## MnMgSe2 in P4/mmm
DFT-PBEsol results
remark: not the ground state
mean density of states in a window of roughly ±0.4 eV centred on EF: 0.261 states/eV per atom
spin polarization P close to the Fermi level: 1.42 %
largest atomic spin magnetic moment: 4.220 μB
magnetocrystalline anisotropy energy E_MCA (positive favors an easy axis): -0.007 meV atom⁻¹
magneto-crystalline anisotropy energy (MAE) per volume (positive values favour an easy axis): -0.055 MJ/m³
orbital part of the moment on the most strongly magnetic element: 0.016 μB

## Ta2W2Ru in I4/mmm
DFT (r2SCAN) results
single-crystal elastic constant C33: 439.3 GPa
single-crystal elastic constant C44: 112.1 GPa
isotropic Poisson ratio (VRH): 0.329
vL (polycrystal): 4.974 km s⁻¹
aggregate shear-wave velocity VS: 2.511 km s⁻¹
elastic Debye temperature θD: 331.1 K

## InZnBa in P63/mmc
DFT (r2SCAN) results
mean density of states in a window of roughly ±0.4 eV centred on EF: 0.501 states/eV per atom
total-energy difference E − E_C2/m: 5.81 meV atom⁻¹

## C4H8N2O2Se in P-1, at 1.5 GPa
HISS results
calculated bandgap: 3.53 eV

## gamma-selenious anhydride, (001) plane strained biaxially by -3%
r2SCAN+D3(BJ) results
unit cell dimension a: 4.931 Å
unit cell dimension b: 4.355 Å
c-axis lattice parameter: 15.20 Å
ρ: 4.516 g/cc
mean nearest-neighbour distance: 1.690 Å
shortest O–neighbor distance in the first coordination shell: 1.636 Å
measured: unstrained SeO2 (selenolite, tetragonal, P42/mbc): density 4.161 g/cm³ (299 K, X-ray diffraction)

## copper dichloride, isolated sheet, in-plane uniaxial ε = +2.4%, ⊥ shortest lattice translation, other dimensions kept constant
r2SCAN+D4 results
magnetic moment per atom: 0.33 μB per atom

## NbHf2ScO8 in I-4m2
DFT-PBEsol results
volume per atom: 12.8 Å^3/atom

## scheelite hafnium germanate, sheared by +2.25% between the [110] and [001] axes
DFT (r2SCAN) results
calculated bandgap: 4.94 eV